compound; space group; case; theory; remark; E_f,eff (low T, stoichiometric composition) [eV]
orthorhombic titanium disilicide (TiSi₂); Fddd; Ti_{Si}, cell axes in order of increasing length a, b, c; RPBE + dilute-defect thermodynamics; not checked against measurements; 2.26
cubic OsAl; Pm3̄m; Os_{Al}; r²SCAN + dilute-defect thermodynamics; "not checked against measurements; it's magnetic in only some functionals"; 0.96